Q: What does DFT (PBEsol) give for V2Ag5Au3 (Amm2) (remark: doubtful)?
A: The formation energy per atom is 0.1 eV/atom.

Task: estimate the DFT (PBEsol) result for NaLuPoTe (#166).
Answer: formation energy per atom -1.1 eV/atom

Q: What does LAK give for La3RuZn2 (P4/mmm) (remark: doubtful: it includes the strain energy of another functional's geometry)?
A: The formation energy per atom is -0.3 eV/atom.

Task: estimate the DFT (r2SCAN) result for Zr$_6$AlO (#148).
Answer: formation energy per atom -0.8 eV/atom

Q: What does DFT (PBEsol) give for YAgHfS4 (Imma)?
A: The formation energy per atom is -1.5 eV/atom.

Task: estimate the hybrid DFT (HSE06) result for YGdAl$_4$ (#216).
Answer: formation energy per atom -0.6 eV/atom

Q: What does DFT (r2SCAN) give for CaGaH5 (F-43m)?
A: The formation energy per atom is -0.1 eV/atom.

Task: estimate the DFT (r2SCAN) result for ScCu$_4$Zn (#216).
Answer: formation energy per atom -0.2 eV/atom

Task: estimate the PET-OMat-S (machine-learned potential) result for Sr$_2$MgI$_6$ (#12) (remark: doubtful: it includes the strain energy of another functional's geometry).
Answer: formation energy per atom -1.6 eV/atom

Task: estimate the DFT (PBEsol) result for Ba$_2$Pd (#139).
Answer: formation energy per atom -0.3 eV/atom

Task: estimate the DFT-LDA result for Ti$_5$Pd (#65) (remark: doubtful: it includes the strain energy of another functional's geometry).
Answer: formation energy per atom -0.2 eV/atom

Task: estimate the DFT (r2SCAN) result for NaVNiAs$_2$ (#119).
Answer: formation energy per atom -0.5 eV/atom

Task: estimate the hybrid DFT (HSE06) result for monoclinic GeLi2S2Se2Zn (C2) (remark: doubtful: it includes the strain energy of another functional's geometry).
Answer: formation energy per atom -0.9 eV/atom

Q: What does DFT (r2SCAN) give for ordered Mg$_{0.2}$Zn$_{0.8}$Te$_{0.4}$Se$_{0.6}$ (#1) (remark: doubtful: it includes the strain energy of another functional's geometry)?
A: The formation energy per atom is -0.8 eV/atom.

Task: estimate the hybrid DFT (HSE06) result for LiGaSTe (#9).
Answer: formation energy per atom -0.9 eV/atom

Q: What does DFT-LDA give for ordered Zr$_{0.5}$Ti$_{0.5}$S$_3$ (#6)?
A: The formation energy per atom is -1.3 eV/atom.